Computed values

Compound	Space group	Case	Functional	Remark	Result
CoNiCu2	R-3m	(11-20) surface, 7.4 Å film	HISS	doubtful: it includes the strain energy of another functional's geometry	surface energy 1.35 J/m²
MgHfZrZn	#99	(110)-oriented surface, 4.4 Å slab	BLYP	doubtful: it includes the strain energy of another functional's geometry	surface energy 1.11 J/m²
CoTi₂S₄	#12	(100)-oriented surface, 5.5 Å slab	DFT (PBEsol)	-	mean distance to the nearest neighbour 2.213 Å; distance between the film's outermost nuclei 4.614 Å; shortest distance between two atoms 2.200 Å
TiTaO₄	#13	(010)-oriented surface, 11.3 Å slab	r2SCAN meta-GGA	-	mean distance to the nearest neighbour 1.918 Å; distance between the film's outermost nuclei 10.04 Å; shortest distance between two atoms 1.858 Å